First-principles data

RuO2 [P4_2/mnm, tetragonal], bound He–vacancy pair, with the vacancy on the O site,, He next to 3 Ru and 1 O by RPBE on rescaled r²SCAN geometries (remark: not checked against measurements; run without spin, though r2SCAN would give the crystal moments; it has a very soft mode at the vacancy, so its vibrations are rough) => energy released when the vacancy captures an interstitial He atom (positive if exothermic, with r²SCAN zero-point correction) 1.37 eV